| formula | symmetry | theory | result |
|---|---|---|---|
| BaTaO3 (210) | Pm-3m, cubic | DFT (r2SCAN) | surface energy 1.21 J/m² |
| delta-BiB3O6 | - | DFT (r2SCAN) | net moment 0.00 μB per atom |